Simulation summary

Crystal, Space group, Method, Coefficient of linear thermal expansion α_c along c at 300 K calculated with the HSE06 hybrid functional [10⁻⁶/K]
Pb3GeO8, Immm, "hybrid HSE06, quasi-harmonic to first order", 9.4
Cu2InBSe4, I-42m, "hybrid HSE06, quasi-harmonic to first order", 16.4